DFT results

Task: estimate the r²SCAN+rVV10 with HSE06 band edges result for an orthorhombic InBr(010)/cubic Si(111) heterostructure.
Answer: valence offset (film less substrate) 0.0792 eV and conduction offset (film less substrate) 0.269 eV

Q: What does r²SCAN+rVV10 with HSE06 band edges give for cubic TmAu(110) on tetragonal InGaAs2(100) [zincblende (110)] (remark: this method failed a lab check: a barrier's change between two metals on one substrate; 4f levels left out)?
A: The electron barrier is -0.0344 eV and the hole barrier is 0.593 eV.

Task: estimate the r²SCAN+rVV10 result for Cmcm CaAg(010) on Fm-3m Mg2Ge(111) (remark: this method failed a lab check: work of separation).
Answer: work of separation 1.09 J/m²

Q: What does r²SCAN+rVV10 with HSE06 band edges give for the TiSe2–single-layer Sb2Te3 interface (remark: this method failed a lab check: a barrier's change between two contacts, against spectra)?
A: The electron barrier is 0.534 eV and the hole barrier is 0.200 eV.